Computed values

| compound | space group | theory | result |
|---|---|---|---|
| NaHoNiWO6 | P21 | r2SCAN+U | net moment without 4f moments 0.00 μB per formula unit |
| Co<sub>5</sub>TmP<sub>3</sub> | Pnma, no. 62 | r2SCAN meta-GGA | net moment without 4f moments 0.00 μB per formula unit |
| Mn<sub>13</sub>Ho<sub>10</sub>C<sub>18</sub> | I-43m, no. 217 | r2SCAN meta-GGA | net moment without 4f moments 5.09 μB per formula unit; magnetisation without 4f moments 0.11 T; spin polarisation at Fermi level percent without 4f moments -14 |
| PaHo<sub>3</sub>K<sub>3</sub>S<sub>8</sub> | R-3m, no. 166 | r2SCAN+rVV10 | net moment without 4f moments 0.00 μB per formula unit |
| Co<sub>4</sub>HoB<sub>4</sub> | P4<sub>2</sub>/nmc, no. 137 | r2SCAN meta-GGA | net moment without 4f moments 0.00 μB per formula unit |
| orthorhombic praseodymium orthochromite | - | r2SCAN+U | net moment without 4f moments 0.00 μB per formula unit |
| PrVO3 | P21/c | r2SCAN+U | net moment without 4f moments 0.00 μB per formula unit |
| green phase BaTm₂CuO₅ | - | r2SCAN+U | net moment without 4f moments 0.00 μB per formula unit |
| Ga<sub>2</sub>Mn<sub>3</sub>Dy<sub>3</sub>Si | P-62m, no. 189 | r2SCAN meta-GGA | net moment without 4f moments 0.00 μB per formula unit |
| PrMn6Sn6 | Immm | r2SCAN meta-GGA | net moment without 4f moments 2.27 μB per formula unit; magnetisation without 4f moments 0.10 T; spin polarisation at Fermi level percent without 4f moments -5 |
| orthorhombic TmFe₄Ge₂ | Pnnm, No. 58 | r2SCAN meta-GGA | net moment without 4f moments 9.67 μB per formula unit; magnetisation without 4f moments 1.09 T; spin polarisation at Fermi level percent without 4f moments -12 |
| Fe<sub>4</sub>NdB<sub>4</sub> | P4<sub>2</sub>/n, no. 86 | r2SCAN meta-GGA | net moment without 4f moments 0.00 μB per formula unit |